Simulation summary

GGA-PBEsol gives orthorhombic CoLiN [Pmn21] (+3% equibiaxial strain in (010)) a spectral reflectance at 589 nm of 58.12 %, a 589 nm refractive index of 3.073, a k at 589 nm of 3.572, a 193 nm refractive index of 1.525 and a k at 193 nm of 1.632.
r2SCAN-L gives orthorhombic BNi2Pd [Cmcm] a spectral reflectance at 589 nm of 63.63 %, a 589 nm refractive index of 2.165, a k at 589 nm of 3.714, a 193 nm refractive index of 1.469 and a k at 193 nm of 1.786.
HSE06+BSE predicts that scheelite-type lutetium vanadate [I41/a] (+3% axial strain in the [110] direction) has a spectral reflectance at 589 nm of 15.75 % and a 589 nm refractive index of 2.316.
r²SCAN gives hexagonal Hf5Si3 [P63/mcm] (same cell size and shape as Ti5Si3) a spectral reflectance at 589 nm of 50.78 %, a 589 nm refractive index of 3.921, a k at 589 nm of 2.766, a 193 nm refractive index of 2.217 and a k at 193 nm of 1.920.
HSE gives monoclinic Be2CdSnTe4 [C2] a spectral reflectance at 589 nm of 43.75 %, a 589 nm refractive index of 4.670, a k at 589 nm of 1.029, a 193 nm refractive index of 1.470 and a k at 193 nm of 2.490.
GGA-PBEsol gives tetragonal CaCuTe2 [P4/mmm] (same cell size and shape as CaAgTe2) a spectral reflectance at 589 nm of 36.14 %, a 589 nm refractive index of 2.953, a k at 589 nm of 1.694, a 193 nm refractive index of 1.465 and a k at 193 nm of 1.828.
OFR2 predicts that cubic AgTa [Pm-3m] (same cell size and shape as TaRu) has a spectral reflectance at 589 nm of 59.67 %, a 589 nm refractive index of 2.271, a k at 589 nm of 3.439, a 193 nm refractive index of 2.423 and a k at 193 nm of 2.307.
SOGGA predicts that Cd3SnS3Se [P4/mmm] has a spectral reflectance at 589 nm of 42.51 %, a 589 nm refractive index of 3.537, a k at 589 nm of 2.006, a 193 nm refractive index of 1.301 and a k at 193 nm of 1.759.
r²SCAN gives CrB-type niobium monoboride (+0.75% equibiaxial strain in (001)) a spectral reflectance at 589 nm of 52.85 %, a 589 nm refractive index of 3.178, a k at 589 nm of 3.083, a 193 nm refractive index of 1.829 and a k at 193 nm of 2.257.
MS-B86bl predicts that hexagonal C2CdGeZr4 [P-6m2] has a spectral reflectance at 589 nm of 51.44 %, a 589 nm refractive index of 2.522, a k at 589 nm of 2.893, a 193 nm refractive index of 1.792 and a k at 193 nm of 2.305.
TASK gives PtCu3 [Pmm2] (-3% uniaxial strain along [010]) a spectral reflectance at 589 nm of 62.55 %, a 589 nm refractive index of 2.491, a k at 589 nm of 3.797, a 193 nm refractive index of 1.394 and a k at 193 nm of 1.738.
GGA-PBEsol predicts that cubic titanium trialuminide has a spectral reflectance at 589 nm of 51.32 %, a 589 nm refractive index of 3.250, a k at 589 nm of 2.940, a 193 nm refractive index of 0.714 and a k at 193 nm of 3.074.
LDA predicts that 3R-NbS2 [R3m] has a spectral reflectance at 589 nm of 29.09 %, a 589 nm refractive index of 3.325, a k at 589 nm of 0.226, a 193 nm refractive index of 1.750 and a k at 193 nm of 2.283.
HSE gives monoclinic InNbO8P2 [C2/m] (at p = 3 GPa) a spectral reflectance at 589 nm of 9.926 %, a 589 nm refractive index of 1.920, a k at 589 nm of 0.000, a 193 nm refractive index of 2.007 and a k at 193 nm of 1.037.
MVS predicts that cubic ordered V3Ge0.5Si0.5 [Pm-3] (at p = 6 GPa) has a spectral reflectance at 589 nm of 59.95 %, a 589 nm refractive index of 4.011, a k at 589 nm of 3.867, a 193 nm refractive index of 1.806 and a k at 193 nm of 2.095.
mBJ predicts that rhombohedral antimony tritelluride (Sb2Te3) [R-3c] has a spectral reflectance at 589 nm of 65.97 %, a 589 nm refractive index of 4.196, a k at 589 nm of 4.725, a 193 nm refractive index of 1.068 and a k at 193 nm of 1.499. Experiment gives Sb2Te3 (trigonal, R-3m) a refractive index of 9.
r2SCAN+rVV10 gives trigonal GeO5Sc2Sn [P3m1] a spectral reflectance at 589 nm of 22.23 %, a 589 nm refractive index of 2.634, a k at 589 nm of 0.585, a 193 nm refractive index of 2.116 and a k at 193 nm of 1.826.
r²SCAN predicts that hexagonal CrHf6Sn2 [P-62m] has a spectral reflectance at 589 nm of 48.27 %, a 589 nm refractive index of 3.285, a 193 nm refractive index of 1.606 and a k at 193 nm of 2.040.
r2SCAN+D3(BJ) gives trigonal CoFeSe [P-3m1] a spectral reflectance at 589 nm of 45.02 %, a 589 nm refractive index of 3.693, a k at 589 nm of 2.201, a 193 nm refractive index of 1.946 and a k at 193 nm of 1.783.
r²SCAN predicts that TiP-type AsHf [P63/mmc] (+3% biaxial (0001) strain at constant perpendicular cell length) has a spectral reflectance at 589 nm of 49.33 %, a 589 nm refractive index of 2.574, a k at 589 nm of 2.747, a 193 nm refractive index of 1.874 and a k at 193 nm of 2.332.
r²SCAN gives tetragonal Al5CuRh4 [P4/mmm] a spectral reflectance at 589 nm of 53.92 %, a 589 nm refractive index of 2.381, a k at 589 nm of 3.040, a 193 nm refractive index of 2.332 and a k at 193 nm of 1.780.
r²SCAN predicts that tetragonal Pb3S2Te4Zn3 [P4mm] (same cell size and shape as Pb3Cd3S2Te4) has a spectral reflectance at 589 nm of 52.25 %, a 589 nm refractive index of 4.885, a k at 589 nm of 2.507, a 193 nm refractive index of 1.237 and a k at 193 nm of 1.739.
r²SCAN gives tetragonal Ni2Sb2Zr [I4/mmm] a spectral reflectance at 589 nm of 51.07 %, a 589 nm refractive index of 2.885, a k at 589 nm of 2.914, a 193 nm refractive index of 1.757 and a k at 193 nm of 2.159.
GGA-PBEsol gives cubic AuPdSn [F-43m] (remark: doubtful: two programs disagree under PBEsol) a spectral reflectance at 589 nm of 64.32 %, a 589 nm refractive index of 1.181 and a 193 nm refractive index of 1.123.